{"compound": "bare IrO2(110)", "system": "etch step HF(g) → F (on 1 Ir) + H (on 1 O) (HF splitting its H-F bond, starting over Ir and O), 1.20 nm² cell", "method": "RPBE//r²SCAN+rVV10", "remark": "not checked against measurements", "reaction energy (from the separated reactants to the product) [eV]": -1.62}
{"compound": "amorphous SiO2 with 4.1 OH per 100 Å² of surface", "system": "reaction O-[C4H12NSi]* + MoCp2H2 → O-MoH(C5H5)2* + [C4H12NSi]H (MoCp2H2 = bis(cyclopentadienyl)dihydridomolybdenum) at a full inhibitor layer of bis(dimethylamino)dimethylsilane (bound by SiMe2(NMe2)2 + H* → SiC4H12N* + C2H7N; 2.1 per nm²), less one molecule per cell,, 1.45 nm² periodic slab, gas held at 10 Pa", "method": "transition-state theory on rev-vdW-DF2//r²SCAN+rVV10", "remark": "not checked against measurements; an unconfirmed saddle; one patch of a glass that a learned potential made; the reference layer relaxed to a lower form; the slab has a lower form; with estimated vibrations", "log10 of the rate constant of the reaction from the adsorbed state in s⁻¹ (250 °C)": -14.3}